a learned potential, quasi-harmonic to first order, on a structure that the potential relaxed and DFT didn't gives WAl6O12 (R-3, No. 148) a direction-averaged linear CTE at 300 K (MLIP) of 5.2 ppm/K, a mean linear thermal expansion coefficient from 300 to 1000 K predicted by a machine-learning potential of 7.1 ppm/K, a MLIP-predicted mode-averaged Gruneisen parameter at T = 300 K of 1.33, a thermal pressure coefficient αK_T at 300 K (MLIP) of 4.03 MPa/K, an axial thermal expansivity along a at T = 300 K using a machine-learned force field of 5.4 ppm/K and a b-axis CTE at 300 K (ML potential) of 5.4 ppm/K. a learned potential, quasi-harmonic to first order, on a structure that the potential relaxed and DFT didn't gives W10O3N15 (Cm) a direction-averaged linear CTE at 300 K (MLIP) of 3.4 ppm/K, a mean linear thermal expansion coefficient from 300 to 1000 K predicted by a machine-learning potential of 4.5 ppm/K, a MLIP-predicted mode-averaged Gruneisen parameter at T = 300 K of 1.03 and a thermal pressure coefficient αK_T at 300 K (MLIP) of 2.65 MPa/K. a learned potential, quasi-harmonic to first order, on a structure that the potential relaxed and DFT didn't gives NbZrO3N (P21, No. 4) a direction-averaged linear CTE at 300 K (MLIP) of 6.1 ppm/K, a mean linear thermal expansion coefficient from 300 to 1000 K predicted by a machine-learning potential of 7.5 ppm/K, a MLIP-predicted mode-averaged Gruneisen parameter at T = 300 K of 1.46 and a thermal pressure coefficient αK_T at 300 K (MLIP) of 4.04 MPa/K. a learned potential, quasi-harmonic to first order, on a structure that the potential relaxed and DFT didn't gives TiMgO2 (P63/mmc, No. 194) a direction-averaged linear CTE at 300 K (MLIP) of 8.0 ppm/K, a mean linear thermal expansion coefficient from 300 to 1000 K predicted by a machine-learning potential of 10.1 ppm/K, a MLIP-predicted mode-averaged Gruneisen parameter at T = 300 K of 1.52, a thermal pressure coefficient αK_T at 300 K (MLIP) of 4.88 MPa/K, an axial thermal expansivity along a at T = 300 K using a machine-learned force field of 8.0 ppm/K and a b-axis CTE at 300 K (ML potential) of 8.0 ppm/K. a learned potential, quasi-harmonic to first order, on a structure that the potential relaxed and DFT didn't predicts that Be3(BO3)(CO3)(OH) (P1, No. 1) has a direction-averaged linear CTE at 300 K (MLIP) of 4.0 ppm/K, a mean linear thermal expansion coefficient from 300 to 1000 K predicted by a machine-learning potential of 6.7 ppm/K, a MLIP-predicted mode-averaged Gruneisen parameter at T = 300 K of 0.50 and a thermal pressure coefficient αK_T at 300 K (MLIP) of 1.18 MPa/K. a learned potential, quasi-harmonic to first order, on a structure that the potential relaxed and DFT didn't predicts that Ti4ON4 (I4/m) has a direction-averaged linear CTE at 300 K (MLIP) of 7.9 ppm/K, a mean linear thermal expansion coefficient from 300 to 1000 K predicted by a machine-learning potential of 9.5 ppm/K, a MLIP-predicted mode-averaged Gruneisen parameter at T = 300 K of 1.98, a thermal pressure coefficient αK_T at 300 K (MLIP) of 5.85 MPa/K, an axial thermal expansivity along a at T = 300 K using a machine-learned force field of 9.1 ppm/K and a b-axis CTE at 300 K (ML potential) of 9.1 ppm/K. a learned potential, quasi-harmonic to first order, on a structure that the potential relaxed and DFT didn't predicts that IrRhPtBiO6 (P2/m, No. 10) has a direction-averaged linear CTE at 300 K (MLIP) of 5.2 ppm/K, a mean linear thermal expansion coefficient from 300 to 1000 K predicted by a machine-learning potential of 6.5 ppm/K, a MLIP-predicted mode-averaged Gruneisen parameter at T = 300 K of 1.31 and a thermal pressure coefficient αK_T at 300 K (MLIP) of 3.39 MPa/K.